Simulation summary

Within GGA-PBEsol, the (110) surface of Ru2CuAl3 in P4/mmm (8.6 Å film) is found to have a surface energy of 2.12 J/m².

An oxygen dopant on a fluorine site in Li<sub>2</sub>TiF<sub>6</sub> in P-31m (x_O = 2.78%) was studied in r²SCAN, where its net spin moment of the cell equals 1 μB and its largest spin moment on one atom equals 0.790 μB.

Within r²SCAN, the Sc<sub>3</sub>AsTe<sub>3</sub>(010) surface in P2<sub>1</sub>/m (film 3.9 angstroms in thickness) is found to have a mean distance to the nearest neighbour of 2.658 Å, a distance between the film's outermost nuclei of 3.346 Å and a shortest distance between two atoms of 2.537 Å.

the LuAlSi(110) surface in Cmcm (film 14.7 angstroms in thickness) was studied in r2SCAN+SOC (remark: doubtful: it includes the strain energy of another functional's geometry), where its surface energy equals 1.58 J/m².

Within r²SCAN, the CuInSn(101) surface in P4<sub>2</sub>/mmc (film 14.6 angstroms in thickness) is found to have a mean distance to the nearest neighbour of 2.722 Å, a distance between the film's outermost nuclei of 12.96 Å and a shortest distance between two atoms of 2.677 Å.

Within r2SCAN+rVV10, the MgLa<sub>2</sub>MnO<sub>6</sub>(11-20) surface in R-3 (film 11.0 angstroms in thickness) is found to have an electron affinity of 4.07 eV.

Within r²SCAN, Zn<sub>3</sub>Al<sub>3</sub>As<sub>2</sub>PS<sub>3</sub> in Cm is found to have a volume of 20.8 Å³ per atom.

In the lab, Ca3WO6 (P21/c) shows a formation enthalpy of -2930.5 kJ/mol (298 K). Ca3WO6 in R-3 was studied in r²SCAN, where its formation energy equals -3.09 eV per atom.

SrAgCrSe<sub>3</sub> in P2<sub>1</sub>/m was studied in GGA-PBEsol, where its formation energy equals -0.85 eV per atom.

Within optB88-vdW, the (110) surface of Mn2Au3Al in P4mm (7.1 Å film) (remark: doubtful: it includes the strain energy of another functional's geometry) is found to have a surface energy of 1.18 J/m².

CsAgZrF6 in P312 was studied in r²SCAN, where its lattice constant a equals 6.153 Å and its lattice constant c equals 6.061 Å.

A nanosheet of In<sub>6</sub>TeS<sub>3</sub>Se<sub>2</sub> in Cm (1L nanosheet) was studied in r2SCAN+D3(BJ), where its hole mass (harmonic mean over directions) equals 0.291 m_e.

A zinc dopant on a silicon site in BaCuAlSi<sub>2</sub> in I-4m2 (substituted fraction x = 1/10) was studied in optB88-vdW, where its substitution energy equals -0.21 eV.

Mg<sub>2</sub>Cu<sub>4</sub>Si<sub>2</sub>S<sub>2</sub>SbTe<sub>5</sub> in P1 (closely spaced dopants) was studied in GGA-PBEsol (remark: doubtful), where its interaction energy of the pair (negative for attraction) equals -0.245 eV.

Within HSE, HfZr<sub>3</sub>N in Pm-3m is found to have a density of states within about 0.4 eV of the Fermi level of 0.661 states/eV per atom.

A sheet of WMo2S5Te in Cm (1 layer) was studied in vdW-DF-cx, where its hole mass (harmonic mean over directions) equals 2.747 m_e.